Relaxed structures from a DFT study of the reaction Si-OH + H2S → Si-SH + H2O of one molecule with one Si-OH bond in amorphous SiO2 with one OH group to six Si (modelled as Si36O75H6)

They can include metastable forms, forms that only their symmetry keeps from distorting, and reference structures, such as a clean host or a free molecule. Many lattices were held, and may come from another functional. Learned potentials proposed many of the starting structures, and made any amorphous part.

A cell of the film with the gas or its products, at a minimum along the reaction's path (8 H, 75 O, 1 S and 36 Si atoms), relaxed in r2SCAN+rVV10:
120
Lattice="11.6697 0.0801 -0.1627 0.0801 11.7104 -0.3259 -0.1618 -0.3244 12.2447" pbc="T T T"
H 10.93 6.859 -0.338
Si 8.232 2.969 -0.134
O 9.483 0.071 -0.04
O 2.037 2.963 0.1
O 7.778 7.025 0.104
O 1.627 8.457 0.094
Si 2.006 4.572 0.191
O 0.107 1.199 0.305
Si 1.689 1.405 0.282
Si 5.317 2.67 0.568
O 9.557 2.592 0.718
O 4.799 1.145 0.841
Si 10.328 1.156 0.821
O 6.912 2.713 0.778
O 4.594 3.657 1.61
Si 8.17 7.107 1.648
O 2.325 0.817 1.657
O 2.276 5.014 1.719
Si 1.249 8.648 1.663
O 0.34 9.979 1.797
O 4.245 10.621 1.81
O 9.603 6.362 1.865
Si 3.871 0.484 2.018
O 0.421 7.324 2.091
O 8.376 8.627 2.215
O 10.452 0.753 2.376
Si 3.583 4.529 2.533
O 6.983 6.386 2.511
O 5.152 8.275 2.575
O 2.564 8.762 2.604
H 0.406 10.554 2.57
Si 10.874 6.812 2.783
Si 4.028 9.397 2.852
O 4.403 5.795 3.049
Si 5.592 6.852 3.204
O 4.2 1.154 3.429
O 11.393 5.502 3.551
O 11.245 2.883 3.691
O 3.051 3.575 3.717
Si 9.037 8.913 3.68
Si 10.876 1.317 3.824
O 10.349 7.961 3.816
O 9.397 10.451 3.96
Si 3.734 2.308 4.446
Si 10.867 4.267 4.424
O 4.187 9.911 4.387
O 0.531 0.398 4.473
O 9.259 4.357 4.7
O 5.82 6.985 4.797
O 7.964 8.528 4.811
O 7.198 0.245 4.948
O 9.689 1.161 4.917
Si 8.81 11.605 4.956
O 5.081 2.781 5.151
H 6.455 0.057 5.537
O 2.662 1.701 5.476
Si 7.096 7.483 5.653
Si 1.507 0.618 5.763
Si 3.809 10.361 5.891
O 2.273 10.916 5.859
O -0.052 4.254 6.022
Si 8.422 4.681 6.057
O 8.005 6.228 6.061
O 7.15 3.734 6.254
Si 5.602 3.395 6.537
O 8.97 11.186 6.52
O 4.689 -0.105 6.694
O 4.709 4.718 6.83
O 0.617 1.26 6.927
O 6.556 8.271 6.93
O 4.06 9.159 6.947
O 9.435 4.441 7.313
Si 11.05 4.602 7.348
O 5.389 2.237 7.655
O 2.42 5.836 7.794
Si 5.219 8.39 7.815
O 11.149 10.445 7.779
O 11.489 6.046 7.886
O 1.109 8.237 7.859
Si 9.846 11.408 7.856
Si 3.996 5.513 8.043
Si 4.83 0.79 8.065
O 10.193 1.266 8.262
Si 0.017 1.782 8.323
O 4.688 6.945 8.271
Si 1.21 6.712 8.421
O -0.025 3.386 8.49
Si 0.678 9.572 8.685
H 8.054 3.838 8.778
O 1.974 10.531 8.805
O 3.424 0.906 8.865
O 5.889 0.066 9.046
O 7.136 3.768 9.089
O 5.685 9.184 9.123
O 9.036 11.115 9.213
H 7.022 2.831 9.312
O 4.171 4.517 9.294
O 0.922 1.255 9.525
S 7.996 6.446 9.456
Si 2.203 0.284 9.73
Si 5.815 10.6 9.855
O 1.331 6.812 10.04
H 8.522 7.487 10.126
O 0.2 9.151 10.178
O 4.456 10.71 10.691
O 7.09 10.776 10.833
Si 8.341 -0.051 10.928
O 8.015 1.567 10.86
Si 4.452 4.372 10.862
H 0.099 4.603 11.088
Si 0.522 7.817 11.056
Si 7.31 5.553 11.231
O 2.27 0.287 11.34
O 4.788 2.821 11.294
O 5.706 5.279 11.317
O 10.745 7.331 11.354
H 4.42 11.382 11.39
O 3.083 4.831 11.581
O 8.116 4.188 11.662
O 0.396 4.817 11.984

A cell of the film after the reaction, with the volatile product taken out (6 H, 74 O, 1 S and 36 Si atoms), relaxed in r2SCAN+rVV10:
117
Lattice="11.6697 0.0801 -0.1627 0.0801 11.7104 -0.3259 -0.1618 -0.3244 12.2447" pbc="T T T"
O 9.565 11.749 -0.362
H 10.955 6.902 -0.319
O 2.003 2.936 -0.011
O 7.911 6.998 -0.013
Si 1.966 4.533 0.194
O 1.649 8.527 0.171
O 0.114 1.152 0.322
Si 1.689 1.385 0.266
Si 5.333 2.663 0.531
O 9.564 2.596 0.606
O 6.929 2.72 0.717
O 4.823 1.135 0.793
Si 10.315 1.155 0.801
Si 8.258 7.138 1.545
O 4.609 3.625 1.597
O 2.352 0.89 1.665
O 2.244 4.878 1.746
O 9.677 6.381 1.807
Si 1.304 8.665 1.754
O 4.248 10.681 1.827
Si 3.899 0.544 2.008
O 0.383 9.979 1.958
O 8.462 8.659 2.102
O 0.51 7.313 2.171
O 10.398 0.818 2.374
O 7.032 6.447 2.374
Si 3.639 4.561 2.496
O 5.258 8.391 2.605
O 2.647 8.773 2.662
H 0.473 10.543 2.739
O 4.419 5.924 2.77
Si 10.908 6.809 2.793
Si 4.09 9.465 2.884
Si 5.647 6.897 3.087
O 4.269 1.264 3.385
O 11.349 5.492 3.59
Si 9.043 8.915 3.61
Si 10.833 1.328 3.837
O 11.23 2.891 3.769
O 3.278 3.74 3.83
O 10.344 7.961 3.801
O 9.393 10.443 3.941
O 4.256 10.017 4.406
O 0.489 0.395 4.471
Si 3.81 2.359 4.467
Si 10.841 4.275 4.498
O 5.854 6.851 4.694
O 7.91 8.49 4.669
O 9.233 4.322 4.79
O 7.175 0.141 4.947
O 9.654 1.145 4.932
Si 8.799 11.568 4.961
O 5.144 2.649 5.295
O 2.625 1.76 5.367
H 6.451 0.153 5.586
Si 7.085 7.452 5.559
Si 1.497 0.673 5.726
O 2.294 10.991 5.83
O 11.613 4.392 5.92
Si 3.839 10.48 5.895
O 8.032 6.263 6.061
Si 8.425 4.708 6.154
O 7.135 3.802 6.436
O 8.984 11.134 6.518
Si 5.602 3.382 6.642
O 4.687 0.025 6.729
O 6.504 8.276 6.8
O 0.645 1.315 6.917
O 4.635 4.669 6.854
O 4.066 9.28 6.957
O 9.447 4.497 7.39
Si 11.054 4.617 7.422
Si 5.208 8.423 7.735
O 5.46 2.296 7.842
O 11.18 10.407 7.769
O 2.391 5.779 7.893
O 1.139 8.208 7.908
Si 9.868 11.358 7.85
O 11.49 6.038 8.022
Si 3.983 5.527 8.058
O 4.628 6.991 8.15
Si 4.862 0.832 8.156
O 10.21 1.216 8.248
Si 0.019 1.767 8.328
O -0.032 3.365 8.53
Si 1.216 6.702 8.52
Si 0.716 9.566 8.698
O 2.011 10.534 8.766
O 3.45 0.939 8.943
O 5.885 -0.001 9.079
O 5.765 9.109 9.079
O 9.07 11.036 9.208
S 7.726 6.161 9.277
O 4.29 4.631 9.356
O 0.922 1.225 9.528
H 7.227 7.382 9.551
Si 2.21 0.271 9.74
Si 5.836 10.514 9.861
O 1.376 6.854 10.129
O 0.27 9.202 10.217
O 4.473 10.559 10.7
O 7.991 1.465 10.809
O 7.119 10.67 10.829
Si 8.355 -0.133 10.915
Si 4.436 4.41 10.929
Si 0.56 7.878 11.122
H -0.002 4.538 11.171
Si 7.27 5.511 11.21
O 4.765 2.841 11.28
O 2.271 0.219 11.352
O 8.063 4.099 11.431
O 10.78 7.395 11.406
H 4.403 11.236 11.39
O 5.678 5.285 11.498
O 3.039 4.84 11.604
Si 8.06 2.585 11.995
O 0.354 4.804 12.03

A cell of the film after the reaction, with the volatile product taken out (6 H, 74 O, 1 S and 36 Si atoms), relaxed in r2SCAN+rVV10:
117
Lattice="11.6697 0.0801 -0.1627 0.0801 11.7104 -0.3259 -0.1618 -0.3244 12.2447" pbc="T T T"
O 9.542 11.771 -0.35
O 2 2.92 0.014
O 7.929 7.006 -0.018
Si 1.954 4.519 0.191
O 1.61 8.559 0.171
O 0.1 1.151 0.349
Si 1.676 1.369 0.284
Si 5.324 2.668 0.519
O 9.56 2.618 0.617
O 6.918 2.721 0.715
O 4.808 1.143 0.78
Si 10.295 1.17 0.817
Si 8.266 7.141 1.542
O 4.6 3.638 1.576
O 2.348 0.864 1.675
O 2.245 4.9 1.731
O 9.681 6.381 1.815
Si 1.293 8.677 1.761
O 4.269 10.681 1.825
Si 3.903 0.54 2.004
O 0.363 9.979 1.995
O 8.471 8.662 2.1
O 0.513 7.311 2.165
O 10.367 0.838 2.391
O 7.032 6.451 2.357
Si 3.636 4.571 2.484
O 5.263 8.393 2.626
O 2.65 8.782 2.645
O 4.421 5.928 2.768
Si 10.913 6.814 2.797
H 0.465 10.547 2.772
Si 4.093 9.47 2.885
Si 5.654 6.894 3.089
O 4.282 1.272 3.371
O 11.352 5.503 3.604
Si 9.048 8.918 3.609
O 11.198 2.906 3.8
O 3.27 3.741 3.811
O 10.358 7.975 3.798
Si 10.803 1.342 3.856
O 9.381 10.447 3.949
O 4.238 10.029 4.405
O 0.462 0.41 4.482
Si 3.81 2.364 4.451
Si 10.828 4.298 4.522
O 5.873 6.824 4.692
O 7.921 8.469 4.662
O 9.223 4.369 4.823
O 7.148 0.124 4.946
O 9.622 1.151 4.948
Si 8.772 11.566 4.968
O 2.623 1.758 5.343
O 5.142 2.663 5.281
H 6.426 0.139 5.587
Si 7.078 7.462 5.568
Si 1.488 0.685 5.722
O 2.272 10.998 5.825
O 11.608 4.416 5.942
Si 3.816 10.482 5.896
O 8.013 6.288 6.132
Si 8.412 4.731 6.193
O 7.126 3.811 6.447
O 8.952 11.134 6.525
Si 5.589 3.392 6.634
O 4.666 0.024 6.737
O 4.62 4.679 6.835
O 6.47 8.329 6.762
O 0.66 1.344 6.921
O 4.027 9.274 6.949
O 9.444 4.519 7.421
Si 11.051 4.624 7.446
Si 5.195 8.444 7.729
O 5.421 2.309 7.832
O 11.16 10.414 7.757
Si 9.85 11.369 7.847
O 2.384 5.792 7.887
O 1.113 8.21 7.899
Si 3.978 5.54 8.042
O 11.482 6.039 8.069
O 4.638 6.996 8.132
Si 4.839 0.842 8.158
O 10.201 1.225 8.22
Si 0.013 1.771 8.329
O -0.038 3.367 8.548
Si 1.216 6.713 8.527
Si 0.689 9.569 8.69
O 1.989 10.528 8.772
O 3.425 0.939 8.947
O 5.876 0.036 9.085
O 5.726 9.151 9.061
O 9.071 11.064 9.218
O 4.3 4.649 9.341
S 7.493 6.207 9.262
H 8.828 6.312 9.409
O 0.898 1.214 9.537
Si 2.191 0.265 9.747
Si 5.822 10.538 9.855
O 1.409 6.886 10.13
O 0.227 9.197 10.203
O 4.459 10.591 10.697
O 7.999 1.499 10.809
O 7.103 10.704 10.826
Si 8.342 -0.104 10.918
Si 4.419 4.41 10.914
Si 0.55 7.884 11.112
H -0.045 4.434 11.2
Si 7.235 5.532 11.221
O 4.764 2.846 11.264
O 2.243 0.208 11.359
O 10.783 7.335 11.363
H 4.402 11.265 11.391
O 8.055 4.136 11.476
O 5.646 5.301 11.497
O 3.008 4.821 11.569
H 10.838 6.529 11.901
Si 8.056 2.611 12.005
O 0.332 4.769 12.025

A cell of the film with the gas or its products, at a minimum along the reaction's path (8 H, 75 O, 1 S and 36 Si atoms), relaxed in r2SCAN+rVV10:
120
Lattice="11.6697 0.0801 -0.1627 0.0801 11.7104 -0.3259 -0.1618 -0.3244 12.2447" pbc="T T T"
O 9.55 11.722 -0.353
O 7.991 6.928 -0.158
O 1.944 2.832 0.083
Si 1.969 4.437 0.132
H 3.949 7.202 0.098
O 1.508 8.703 0.205
Si 1.716 1.262 0.321
O 0.153 0.975 0.441
Si 5.405 2.595 0.441
O 9.67 2.586 0.505
O 7.005 2.673 0.611
O 4.91 1.067 0.738
Si 10.316 1.108 0.819
Si 8.314 7.107 1.407
O 4.677 3.579 1.483
O 2.345 4.892 1.635
O 2.459 0.758 1.672
O 9.737 6.361 1.716
Si 1.298 8.684 1.817
O 4.405 10.624 1.839
Si 4.026 0.475 1.985
O 8.498 8.626 1.989
O 7.082 6.422 2.225
O 0.578 7.268 2.171
O 0.366 9.946 2.193
O 10.283 0.87 2.41
Si 3.725 4.527 2.389
O 2.724 8.744 2.587
O 4.504 5.889 2.662
Si 10.934 6.787 2.748
O 5.343 8.355 2.782
Si 4.154 9.427 2.904
Si 5.746 6.817 3.049
H 0.487 10.497 2.98
O 4.414 1.257 3.321
Si 9.041 8.869 3.514
O 11.299 5.482 3.61
O 3.349 3.704 3.716
O 10.375 7.968 3.715
Si 10.705 1.349 3.889
O 11.047 2.925 3.892
O 9.314 10.4 3.895
Si 3.876 2.335 4.384
O 4.185 10.031 4.41
O 0.39 0.445 4.494
Si 10.74 4.344 4.592
O 6.013 6.589 4.633
O 7.95 8.331 4.56
O 9.145 4.495 4.928
O 7.072 -0.014 4.967
O 9.523 1.092 4.962
Si 8.709 11.477 4.958
O 2.645 1.72 5.207
O 5.174 2.654 5.262
Si 7.069 7.429 5.533
H 6.364 0.068 5.62
Si 1.479 0.721 5.679
O 2.217 11.019 5.806
Si 3.756 10.491 5.891
O 11.515 4.47 6.011
Si 8.356 4.815 6.319
O 7.951 6.375 6.37
O 7.079 3.876 6.536
O 6.334 8.435 6.53
O 8.942 11.026 6.505
Si 5.546 3.404 6.628
O 4.619 0.031 6.712
O 4.521 4.65 6.788
O 0.736 1.447 6.896
O 3.936 9.3 6.969
Si 11.004 4.639 7.541
O 9.381 4.603 7.562
Si 5.165 8.459 7.635
O 11.207 10.362 7.67
O 5.38 2.315 7.816
Si 9.888 11.298 7.786
O 1.143 8.16 7.948
Si 4.008 5.535 8.04
O 2.408 5.771 8.029
O 4.696 6.979 8.01
Si 4.826 0.841 8.131
O 10.227 1.156 8.113
O 11.497 6.02 8.181
Si 0.019 1.753 8.302
O 11.563 3.411 8.413
Si 1.23 6.689 8.638
Si 0.701 9.54 8.676
O 2.002 10.494 8.772
O 3.429 0.917 8.949
O 5.795 9.147 8.94
O 5.92 0.042 9
H 8.179 5.83 9.102
O 9.174 10.994 9.194
O 4.436 4.634 9.3
O 0.887 1.168 9.513
O 7.333 5.848 9.569
Si 2.193 0.235 9.737
Si 5.882 10.528 9.749
O 1.389 6.925 10.235
O 0.179 9.227 10.187
O 4.516 10.62 10.588
O 8.088 1.438 10.721
O 7.15 10.665 10.736
Si 8.408 -0.164 10.87
Si 4.474 4.299 10.854
Si 7.273 5.425 11.124
Si 0.486 7.945 11.144
O 4.793 2.72 11.182
O 2.262 0.162 11.347
H 4.498 11.276 11.305
O 8.174 4.074 11.36
O 3.011 4.659 11.442
O 10.738 7.372 11.401
O 5.721 5.109 11.517
S 4.508 7.771 11.65
H 11.294 4.13 11.801
H 10.816 6.484 11.783
H 3.557 8.704 11.754
Si 8.146 2.558 11.903
O 0.349 4.691 11.95

A cell of the film with the gas or its products, at a minimum along the reaction's path (8 H, 75 O, 1 S and 36 Si atoms), relaxed in r2SCAN+rVV10:
120
Lattice="11.6697 0.0801 -0.1627 0.0801 11.7104 -0.3259 -0.1618 -0.3244 12.2447" pbc="T T T"
O 9.585 11.72 -0.421
H 10.851 7.004 -0.336
O 8.042 6.954 -0.172
O 0.552 5.097 -0.132
H 5.502 9.673 -0.049
O 1.928 2.853 0.053
O 1.581 8.656 0.189
Si 1.781 1.269 0.258
Si 1.988 4.444 0.261
O 0.226 0.909 0.363
O 9.753 2.575 0.409
Si 5.487 2.684 0.566
Si 10.388 1.093 0.738
O 7.096 2.798 0.685
O 5.065 1.16 0.904
Si 8.323 7.136 1.399
O 2.53 0.747 1.589
O 4.784 3.634 1.663
O 9.764 6.426 1.716
O 2.336 4.725 1.816
Si 1.353 8.708 1.803
Si 4.078 0.55 2.033
O 8.471 8.665 1.957
O 4.485 10.727 2.021
O 0.4 9.977 2.112
O 7.08 6.45 2.207
O 0.627 7.303 2.201
O 10.37 0.884 2.341
Si 3.776 4.556 2.523
O 4.453 5.998 2.63
O 2.754 8.826 2.606
O 5.368 8.416 2.69
Si 10.952 6.868 2.758
H 0.544 10.568 2.864
Si 5.735 6.874 3.009
Si 4.188 9.477 2.983
O 4.277 1.334 3.414
Si 9.02 8.928 3.476
O 11.248 5.581 3.667
O 10.398 8.096 3.664
Si 10.772 1.407 3.814
O 11.025 3.002 3.773
O 9.218 10.472 3.825
O 3.531 3.849 3.95
O 0.48 0.562 4.451
Si 3.891 2.393 4.542
O 7.978 8.32 4.529
O 4.241 9.952 4.526
Si 10.696 4.37 4.561
O 5.967 6.672 4.601
O 7.083 0.177 4.878
O 9.61 1.143 4.91
O 9.101 4.481 4.931
Si 8.703 11.59 4.882
H 6.543 0.923 5.177
O 2.638 1.85 5.393
O 5.24 2.496 5.426
Si 7.05 7.47 5.505
Si 1.495 0.763 5.722
O 2.244 11.042 5.779
O 11.483 4.411 5.976
Si 3.758 10.453 5.98
Si 8.32 4.825 6.326
O 7.878 6.371 6.338
O 8.915 11.076 6.417
O 6.363 8.524 6.491
O 7.087 3.845 6.629
Si 5.576 3.307 6.788
O 4.589 -0.046 6.909
O 0.65 1.365 6.944
O 4.491 4.497 6.916
O 3.896 9.212 7.024
Si 10.996 4.664 7.498
O 9.374 4.684 7.556
Si 5.202 8.417 7.605
O 11.138 10.416 7.7
Si 9.797 11.338 7.743
O 4.888 6.868 7.853
O 5.494 2.196 7.974
O 1.123 8.233 7.969
O 10.085 1.214 8.082
Si 11.561 1.853 8.139
Si 4.059 5.516 8.123
O 2.476 5.875 8.072
O 11.538 6.052 8.069
Si 4.684 0.834 8.28
O 11.521 3.437 8.391
Si 1.233 6.742 8.61
Si 0.669 9.618 8.68
O 1.96 10.602 8.716
O 3.184 1.161 8.819
O 5.813 9.115 8.924
H 8.184 5.694 9.058
O 9.036 11.026 9.125
O 4.41 4.567 9.381
O 5.395 -0.009 9.454
O 0.663 1.17 9.576
O 7.378 5.87 9.564
Si 2.059 0.372 9.667
Si 5.774 10.349 9.962
O 1.261 6.931 10.229
O 0.213 9.312 10.216
O 3.942 6.947 10.429
H 4.273 7.836 10.665
O 7.995 1.425 10.756
H 3.036 6.921 10.774
O 7.146 10.6 10.777
Si 8.358 -0.169 10.86
Si 4.484 4.405 10.97
Si 7.318 5.441 11.117
O 2.351 0.248 11.24
Si 0.456 8.011 11.165
O 4.8 2.826 11.342
O 8.231 4.088 11.319
S 4.344 9.825 11.425
O 10.681 7.541 11.465
O 3.038 4.746 11.634
O 5.784 5.179 11.568
Si 8.181 2.582 11.897
H 11.309 4.242 11.95

A cell of the film after the reaction, with the volatile product taken out (6 H, 74 O, 1 S and 36 Si atoms), relaxed in r2SCAN+rVV10:
117
Lattice="11.6697 0.0801 -0.1627 0.0801 11.7104 -0.3259 -0.1618 -0.3244 12.2447" pbc="T T T"
H 11.474 4.453 -0.236
O 8.045 7.035 -0.202
O 9.489 0.084 -0.072
O 0.537 5.006 -0.125
O 2.051 2.848 0.018
O 1.704 8.616 0.188
Si 1.784 1.281 0.282
Si 1.999 4.431 0.301
O 0.206 1.042 0.402
O 9.709 2.648 0.455
Si 5.448 2.687 0.571
O 7.051 2.791 0.745
O 4.987 1.157 0.84
Si 10.363 1.167 0.769
Si 8.318 7.165 1.381
O 2.506 0.765 1.633
O 4.73 3.626 1.663
O 9.745 6.44 1.718
Si 1.393 8.692 1.784
O 2.277 4.668 1.878
Si 4.067 0.553 2.037
O 8.456 8.67 2
O 0.431 9.972 2.028
O 4.473 10.729 2.005
O 7.041 6.459 2.117
O 0.642 7.293 2.176
O 10.347 0.92 2.367
Si 3.746 4.558 2.542
O 4.411 6.012 2.572
Si 10.96 6.871 2.733
O 2.754 8.834 2.658
O 5.365 8.419 2.764
H 0.523 10.53 2.813
Si 5.716 6.857 2.965
Si 4.191 9.5 3.007
O 4.331 1.367 3.4
Si 9.021 8.888 3.521
O 11.253 5.571 3.634
O 10.434 8.104 3.652
O 11.063 2.99 3.847
Si 10.755 1.403 3.854
O 9.182 10.427 3.908
O 3.566 3.872 3.988
O 0.44 0.524 4.49
Si 3.899 2.395 4.549
O 5.997 6.539 4.53
O 4.258 10.023 4.542
Si 10.739 4.387 4.582
O 8.025 8.19 4.569
O 7.051 0.16 4.9
O 9.572 1.132 4.925
Si 8.67 11.581 4.923
O 9.146 4.475 4.963
H 6.512 0.894 5.223
O 2.617 1.831 5.34
O 5.205 2.514 5.494
Si 7.03 7.343 5.482
Si 1.482 0.752 5.732
O 2.247 11.045 5.799
O 11.535 4.494 5.991
Si 3.772 10.495 6.008
Si 8.362 4.758 6.365
O 7.794 6.26 6.388
O 6.267 8.375 6.425
O 8.865 11.108 6.471
O 7.196 3.689 6.658
Si 5.637 3.315 6.832
O 4.57 0.012 6.967
O 0.672 1.367 6.972
O 4.723 4.646 6.97
O 3.93 9.265 7.062
Si 11.056 4.696 7.526
O 9.433 4.707 7.585
Si 5.237 8.48 7.649
O 2.513 5.94 7.828
O 11.072 10.413 7.763
Si 9.758 11.369 7.791
O 1.09 8.266 7.879
O 10.085 1.236 8.092
O 5.433 2.263 8.053
Si 4.074 5.6 8.111
Si 11.569 1.857 8.161
O 4.825 7.022 8.199
Si 4.642 0.881 8.35
O -0.056 5.974 8.312
O 11.564 3.443 8.392
Si 1.323 6.789 8.524
Si 0.654 9.618 8.665
O 1.915 10.638 8.666
O 6.041 9.277 8.799
O 3.141 1.199 8.883
H 8.219 5.788 9.078
O 8.975 11.092 9.168
O 5.342 0.064 9.547
O 4.211 4.723 9.451
O 7.375 5.883 9.542
O 0.632 1.176 9.624
Si 2.023 0.363 9.7
Si 5.768 10.371 9.961
O 1.598 6.997 10.113
O 0.297 9.255 10.213
O 7.956 1.492 10.795
Si 8.306 -0.106 10.906
O 7.086 10.683 10.853
Si 4.441 4.464 11.01
Si 7.282 5.524 11.112
Si 0.681 7.939 11.101
S 4.197 9.573 11.123
H 4.839 8.387 11.16
O 2.305 0.184 11.277
O 4.835 2.908 11.342
O 10.96 7.292 11.329
O 8.116 4.141 11.389
O 5.702 5.369 11.495
H 11.091 6.402 11.701
O 3.05 4.835 11.755
Si 8.126 2.631 11.951

A cell of the film after the gas was taken out (6 H, 75 O and 36 Si atoms), relaxed in r2SCAN+rVV10:
117
Lattice="11.6697 0.0801 -0.1627 0.0801 11.7104 -0.3259 -0.1618 -0.3244 12.2447" pbc="T T T"
O 9.547 11.753 -0.372
O 7.985 6.973 -0.176
O 2.009 2.851 0
Si 1.966 4.444 0.214
O 1.676 8.604 0.17
Si 1.71 1.297 0.282
O 0.134 1.079 0.376
Si 5.364 2.63 0.486
O 9.621 2.617 0.503
O 4.851 1.1 0.741
O 6.964 2.683 0.666
Si 10.308 1.149 0.789
Si 8.305 7.123 1.394
O 4.661 3.581 1.571
O 2.405 0.807 1.663
O 9.723 6.371 1.703
O 2.275 4.762 1.769
Si 1.339 8.659 1.76
O 4.336 10.663 1.848
Si 3.969 0.516 1.991
O 8.488 8.638 1.986
O 0.381 9.938 2.02
O 0.587 7.263 2.135
O 7.057 6.439 2.199
O 10.326 0.883 2.378
Si 3.709 4.53 2.472
O 4.452 5.933 2.628
O 5.315 8.385 2.64
Si 10.938 6.797 2.714
O 2.693 8.772 2.65
H 0.468 10.492 2.808
Si 4.137 9.452 2.904
Si 5.706 6.858 2.991
O 4.353 1.283 3.338
Si 9.048 8.876 3.505
O 11.295 5.49 3.576
O 10.39 7.984 3.682
Si 10.751 1.349 3.862
O 11.105 2.924 3.864
O 3.442 3.771 3.862
O 9.33 10.406 3.886
O 4.26 10 4.43
O 0.426 0.435 4.471
Si 3.886 2.338 4.454
Si 10.767 4.339 4.557
O 5.943 6.687 4.587
O 7.965 8.336 4.559
O 7.098 0.013 4.923
O 9.565 1.101 4.934
O 9.169 4.443 4.899
Si 8.731 11.5 4.935
O 2.635 1.742 5.264
O 5.201 2.546 5.345
Si 7.054 7.431 5.503
H 6.398 0.164 5.57
Si 1.491 0.692 5.683
O 2.26 10.993 5.775
Si 3.797 10.464 5.907
O 11.539 4.489 5.974
Si 8.372 4.774 6.282
O 7.903 6.31 6.28
O 7.137 3.788 6.544
O 8.937 11.061 6.489
O 6.379 8.411 6.568
Si 5.604 3.328 6.686
O 4.634 0.007 6.768
O 4.602 4.591 6.839
O 0.707 1.362 6.908
O 3.973 9.268 6.986
O 9.405 4.637 7.53
Si 11.03 4.656 7.504
Si 5.2 8.425 7.662
O 11.155 10.37 7.722
Si 9.844 11.32 7.802
O 5.446 2.263 7.898
O 2.417 5.809 7.851
O 1.121 8.195 7.881
Si 4 5.515 8.019
O 4.726 6.942 8.034
O 10.194 1.177 8.139
Si 4.822 0.807 8.196
O 11.529 6.03 8.154
Si -0.002 1.749 8.299
O -0.09 3.336 8.525
Si 1.267 6.714 8.538
Si 0.696 9.553 8.661
O 1.981 10.534 8.711
O 3.405 0.949 8.969
O 5.814 9.078 8.992
O 5.83 -0.024 9.128
H 8.203 5.747 9.085
O 9.081 11.025 9.185
O 4.257 4.652 9.35
O 0.855 1.19 9.532
O 7.359 5.862 9.544
Si 2.159 0.254 9.726
Si 5.835 10.435 9.85
O 1.536 6.931 10.126
O 0.271 9.208 10.193
O 4.477 10.387 10.705
O 7.997 1.443 10.755
O 7.124 10.633 10.807
Si 8.348 -0.156 10.887
Si 4.414 4.408 10.917
Si 7.239 5.48 11.107
Si 0.64 7.904 11.1
O 2.251 0.143 11.335
O 4.774 2.84 11.252
O 10.909 7.289 11.35
O 8.066 4.089 11.379
H 4.361 11.076 11.374
O 5.661 5.292 11.467
O 3.003 4.794 11.608
H 11.026 6.392 11.706
Si 8.077 2.575 11.927
H 11.276 4.115 11.941
O 0.332 4.674 12.041

A cell of the film with the gas or its products, at a minimum along the reaction's path (8 H, 75 O, 1 S and 36 Si atoms), relaxed in r2SCAN+rVV10:
120
Lattice="11.6697 0.0801 -0.1627 0.0801 11.7104 -0.3259 -0.1618 -0.3244 12.2447" pbc="T T T"
H 8.406 9.454 -0.302
O 0.423 4.648 -0.064
O 9.408 0.17 -0.002
O 1.846 8.358 0.044
H 11.362 4.171 0.083
O 7.658 6.907 0.079
O 2.194 2.688 0.183
Si 1.961 4.272 0.308
Si 1.7 1.168 0.38
O 0.106 1.185 0.472
Si 5.304 2.598 0.506
O 9.575 2.705 0.569
O 6.908 2.596 0.676
O 4.768 1.073 0.769
Si 10.267 1.234 0.85
O 4.687 3.582 1.617
Si 8.174 7.033 1.594
Si 1.403 8.538 1.6
O 2.371 0.59 1.742
O 0.5 9.882 1.71
O 2.307 4.729 1.82
O 9.649 6.361 1.753
O 4.406 10.558 1.866
Si 3.96 0.396 2.025
O 0.569 7.196 2.006
O 8.269 8.529 2.25
O 10.286 0.874 2.42
O 7.039 6.248 2.481
H 0.503 10.397 2.528
Si 3.71 4.452 2.57
O 2.697 8.677 2.579
Si 10.934 6.813 2.663
O 5.305 8.259 2.667
O 4.427 5.83 2.91
Si 4.136 9.342 2.907
Si 5.683 6.78 3.192
O 4.374 1.166 3.364
O 11.28 5.524 3.571
O 10.49 8.077 3.586
Si 9.044 8.805 3.659
O 11.073 2.937 3.822
Si 10.756 1.354 3.89
O 3.406 3.607 3.904
O 9.213 10.36 3.99
O 4.224 9.875 4.442
O 0.432 0.445 4.487
Si 3.912 2.201 4.498
Si 10.772 4.352 4.539
O 5.908 6.811 4.79
O 9.186 4.472 4.941
O 8.229 8.103 4.852
O 7.078 0.086 4.982
O 9.586 1.101 4.978
Si 8.706 11.535 4.988
H 6.577 0.901 5.121
O 2.695 1.593 5.339
O 5.278 2.438 5.335
Si 1.504 0.572 5.714
Si 7.113 7.364 5.717
O 2.208 10.824 5.748
O 11.595 4.431 5.929
Si 3.766 10.34 5.927
Si 8.416 4.657 6.368
O 7.755 6.111 6.491
O 8.926 11.092 6.534
O 7.276 3.534 6.593
Si 5.699 3.205 6.699
O 4.486 -0.062 6.812
O 4.806 4.543 6.82
O 6.533 8.417 6.772
O 0.765 1.231 6.97
O 4.035 9.153 7.008
Si 11.144 4.614 7.475
O 2.563 5.834 7.508
O 9.518 4.582 7.56
O 1.156 8.198 7.687
Si 5.262 8.374 7.765
O 11.119 10.322 7.785
Si 9.843 11.324 7.841
O 5.401 2.176 7.904
Si 4.084 5.46 7.94
O 4.853 6.857 8.097
Si 4.766 0.724 8.212
O 10.235 1.17 8.171
O 0.043 5.911 8.22
Si 0.054 1.704 8.332
Si 1.448 6.711 8.289
O 0.04 3.299 8.491
Si 0.718 9.478 8.596
O 1.97 10.504 8.686
O 5.83 -0.109 9.076
O 3.417 0.894 9.1
O 5.76 9.025 9.147
O 9.047 11.076 9.213
O 4.101 4.558 9.282
H 8.194 5.752 9.268
O 0.866 1.161 9.602
O 7.376 6.008 9.714
Si 2.14 0.181 9.791
O 1.943 6.918 9.832
Si 5.807 10.447 9.891
O 0.4 8.972 10.106
O 8.005 1.522 10.746
O 4.446 10.474 10.74
H 9.046 7.749 10.844
Si 8.323 -0.082 10.902
Si 4.271 4.337 10.86
Si 0.932 7.652 10.904
O 7.072 10.749 10.857
O 11.334 6.772 10.983
Si 7.074 5.491 11.215
O 4.71 2.805 11.27
O 2.131 -0.012 11.398
O 5.475 5.279 11.396
H 11.47 5.904 11.413
H 4.375 11.178 11.402
O 7.922 4.116 11.456
O 2.846 4.676 11.56
S 9.484 8.716 11.652
Si 8.021 2.598 11.968
